Simulation summary

When Al$_{3}$Sc (Pm$\bar{3}$m) (L1_2 structure, under hydrostatic tension) is calculated with r²SCAN, the mean stress σ$_{m}$ in hydrostatic tension at 0.8% mean normal strain is 2.15 GPa, the mean stress σ$_{m}$ in hydrostatic tension at 2% mean normal strain is 4.97 GPa, the mean stress σ$_{m}$ in hydrostatic tension at 4% mean normal strain is 8.73 GPa, the mean stress σ$_{m}$ in hydrostatic tension at 6% mean normal strain is 11.5 GPa, the mean stress σ$_{m}$ in hydrostatic tension at 8% mean normal strain is 13.4 GPa and the mean stress σ$_{m}$ in hydrostatic tension at 10% mean normal strain is 14.6 GPa.